Pt3Au5 (Cmmm) | r2SCAN | elastic stiffness C11: 215 GPa | elastic stiffness C12: 181 GPa | elastic stiffness C13: 182 GPa | elastic stiffness C22: 217 GPa | elastic stiffness C23: 183 GPa | elastic stiffness C33: 217 GPa
Ba1 Ni1 O7 P2 (#2) | r2SCAN+U | elastic stiffness C45: 3.8 GPa | elastic stiffness C46: -0.4 GPa | elastic stiffness C56: -5.7 GPa
Ba2Zn2B6O13 (P-1) | r2SCAN | elastic stiffness C44: 15.6 GPa | elastic stiffness C55: 16.3 GPa | elastic stiffness C66: 52.3 GPa | elastic stiffness C14: 6.7 GPa | elastic stiffness C15: 14.8 GPa | elastic stiffness C16: 14.3 GPa
La4 Sn8 Zn1 (#25) | r2SCAN | elastic stiffness C44: 36.8 GPa | elastic stiffness C55: 40.0 GPa | elastic stiffness C66: 48.1 GPa
Rh3 Sn7 (#229) | r2SCAN | elastic stiffness C11: 190 GPa | elastic stiffness C12: 70.8 GPa | elastic stiffness C44: 43.6 GPa
Ca3Cu4Ge4 (Immm) | r2SCAN | elastic stiffness C11: 156 GPa | elastic stiffness C12: 30.3 GPa | elastic stiffness C13: 64.2 GPa | elastic stiffness C22: 106 GPa | elastic stiffness C23: 51.0 GPa | elastic stiffness C33: 138 GPa
C<sub>9</sub>H<sub>16</sub>O<sub>4</sub> (#2) | r2SCAN+rVV10 | elastic stiffness C45: -2.3 GPa | elastic stiffness C46: 0.7 GPa | elastic stiffness C56: 2.5 GPa
Ag1 Au2 Zr1 (#59) | r2SCAN | elastic stiffness C44: 54.9 GPa | elastic stiffness C55: 23.0 GPa | elastic stiffness C66: 44.4 GPa
Hf6 N1 O1 (#148) | r2SCAN | elastic stiffness C15: -0.2 GPa
Ca1 Cu1 Pt1 (#74) | r2SCAN | elastic stiffness C44: 52.0 GPa | elastic stiffness C55: 59.9 GPa | elastic stiffness C66: 35.7 GPa
Cu2 In1 Ru1 Y4 (#166) | r2SCAN | elastic stiffness C11: 118 GPa | elastic stiffness C12: 70.7 GPa | elastic stiffness C13: 48.7 GPa | elastic stiffness C33: 146 GPa | elastic stiffness C44: 35.9 GPa | elastic stiffness C14: 0.0 GPa
Ba3LaInO6 (R-3c) | r2SCAN | elastic stiffness C11: 140 GPa | elastic stiffness C12: 61.6 GPa | elastic stiffness C13: 50.4 GPa | elastic stiffness C33: 220 GPa | elastic stiffness C44: 36.1 GPa | elastic stiffness C14: 5.1 GPa